First-principles data

K2NiF4-type Rb2MgF4 [I4/mmm, no. 139], +3% [100] uniaxial strain, lateral dimensions fixed
functional: MACE-MPA-0 (machine-learned potential)
remark: without LO-TO splitting
maximum zone-center phonon frequency (no LO-TO splitting): 410 1/cm

CaCuPtSi2 [I-4m2, no. 119]
functional: hybrid DFT (HSE06)
remark: without LO-TO splitting
maximum zone-center phonon frequency (no LO-TO splitting): 403 1/cm

In3Ga4P6As [R3m], +1.5% biaxial strain in the (0001) plane
functional: DFT (PBEsol)
remark: without LO-TO splitting
maximum zone-center phonon frequency (no LO-TO splitting): 368 1/cm

MgMoN2 [P63/mmc], +0.8% uniaxial strain along [11-20]
functional: DFT (r2SCAN)
remark: without LO-TO splitting
maximum zone-center phonon frequency (no LO-TO splitting): 791 1/cm